DFT results

Within r²SCAN+rVV10, Sr4SbTe2Br (space group I4/mmm) is found to have an EFG Vzz (Br) of 0.48 ×10²¹ V/m², an EFG asymmetry (Br) of 0.00, an absolute value of eQV_zz/h at the bromine nucleus of 3.59 MHz and a max. NQR freq. (Br) of 1.79 MHz.